Calculated properties

Q: What does ωB97M-V//ωB97X-D3(BJ) give for the gas-phase dissociative ionization e⁻ + SeH(OEt) → Se(OEt) + H⁺ + 2 e⁻ (remark: not checked against measurements)?
A: The thermodynamic threshold (T = 0 K) is 16.38 eV.

Task: estimate the ωB97M-V//r2SCAN+rVV10 result for ZrCp(NMe2)3 adsorbed on β-Si3N4(0001) with 6.0 OH and 6.0 NH per nm² (molecularly adsorbed at 0.67 per nm²) (remark: not checked against measurements; the surface is metastable, as it has a lower form; at best metastable, as a reacted form is lower in r2SCAN+rVV10).
Answer: ΔE_ads (negative means binding) -0.81 eV

Q: What does DFT-r2SCAN give for the Si vacancy on Si-terminated fluorite NiSi2(311) (unreconstructed surface, lowest-energy termination) (remark: not checked against measurements; a lower form of the defect may exist; this ideal face wouldn't be stable in equilibrium)?
A: The harmonic TST attempt frequency for the hop across [0-11] is 24 THz and the absolute value of the imaginary vibrational frequency at the transition state, across [0-11] is 4.1 THz.

Task: estimate the harmonic transition-state theory on r2SCAN+rVV10//rev-vdW-DF2 result for the H-transfer step from adsorbed CH3CH to the Ru(10-15) surface, CH3CH* → CH3C* + H* (remark: the same calculation in rev-vdW-DF2 missed its lab check on barriers).
Answer: log10 of the forward rate constant in s⁻¹ at 200 °C 10.8, log10 of the forward rate constant in s⁻¹ at 300 °C 11.2, log10 of the forward rate constant in s⁻¹ at 400 °C 11.4 and log10 of the reverse reaction rate per site in s⁻¹ at unit coverages and 300 °C 4.3

Task: estimate the r2SCAN with semicore states result for an In atom (bonded to 6 O at 2.06 to 2.41 Å) in amorphous InGaZnO4 (defect-free, quenched sample 3) (remark: such values missed their lab check, which had only other elements; a learned potential made the glass; the sign means little, as η is near 1).
Answer: ¹¹⁵In quadrupole coupling C_Q (eQV_zz/h) -302 MHz

Task: estimate the B2GP-PLYP-D3(BJ)//ωB97X-D3(BJ) result for the gas-phase ion-pair formation e⁻ + GeMe3(O2CH) → GeMe3⁺ + O2CH⁻ + e⁻ (remark: not checked against measurements).
Answer: thermodynamic threshold (T = 0 K) 7.39 eV

Task: estimate the transition-state theory on RPBE//r2SCAN+rVV10 result for the reaction SiH2Cl* + H* → SiH2* + HCl(g) (elimination from an adsorbed fragment; the group's Cl leaves with the other site's H, and its Si atom bonds to that site) at an atom of a step's edge and a top atom bonded to it (C-SiH2Cl and Si-H) on otherwise hydrogen-covered (0001) face of 4H-SiC with bilayer steps (2.62 nm² surface cell) (remark: not checked against measurements).
Answer: log10 of the rate coefficient in s⁻¹ for crossing the barrier from the path's starting point at 1100 °C 5.4, log10 of the rate coefficient in s⁻¹ for crossing the barrier from the path's starting point at 1350 °C 6.8 and log10 of the rate coefficient in s⁻¹ for crossing the barrier from the path's starting point at 1600 °C 7.8

Task: estimate the DD-RSH-CAM result for an interstitial tungsten atom (W_i) in monoclinic Al7GaN8 (No. 8) (ordered phase of the alloy).
Answer: d_NN(W–N) at q = +6 1.79 angstrom, d_NN(W–N) at q = +5 1.82 angstrom, d_NN(W–N) at q = +4 1.98 angstrom, d_NN(W–N) at q = +3 2.10 angstrom, d_NN(W–N) at q = +2 2.08 angstrom and d_NN(W–N) at q = +1 2.21 angstrom